OH-terminated α-cristobalite SiO2(101) with 4.9 single Si-OH groups per nm², band of the O-H stretch of OH bonded to Si (one mode per cell) at the reacting site after the step O-SiMe3* + MoO2Cl2 → O-MoO2Cl* + SiMe3Cl (earlier: SiMe3(NMe2) binds at O-H and loses NMe2 as HNMe2), 1.6 nm² cell by r2SCAN+rVV10 (remark: the product may have lower forms) => mean bond length ⟨r⟩ of the stretching bonds 0.960 Å, longitudinal Cartesian force constant between the bonded atoms 50.4 eV/Å²